Calculated properties

| formula | system | functional | remark | result |
|---|---|---|---|---|
| am-InGaZnO4 | O atom (bonded to 1 In and 2 Ga; 3.09 Å from the defect) at an O vacancy holding one H (charge +1; as H on metal; the missing O was bonded to 3 In and 1 Ga; nearest metals In at 2.1 Å, In at 2.2 Å, Ga at 2.3 Å, In at 2.3 Å and Ga at 3.3 Å) | LAK on r2SCAN geometries | such values missed their lab check; a learned potential made the glass | quadrupole coupling C_Q of ¹⁷O 2.79 MHz |
| OH-terminated amorphous SiO2 (4.1 OH nm⁻²) | reaction O-H* + Hf(NMe2)4 → O-Hf(NMe2)3* + HNMe2 (Hf(NMe2)4 = tetrakis(dimethylamido)hafnium) at a full inhibitor layer of trimethoxy(propyl)silane (bound by Si(nPr)(OMe)3 + H* → SiC5H13O2* + CH4O; 2.8 per nm²), 1.45 nm² surface unit cell, gas-phase pressure of 10 Pa | transition-state theory on HSE06-D3(BJ)//r2SCAN+rVV10 | not checked against measurements; from a constrained structure, not a true saddle; one patch of a glass that a learned potential made; the slab has a lower form; with estimated vibrations | Arrhenius activation energy of the reaction from the adsorbed state (250 °C) 2.69 eV; log10 of the rate constant of the reaction from the adsorbed state in s⁻¹ (250 °C) -16.0; log10 of the reaction probability per collision (250 °C) -29.2 |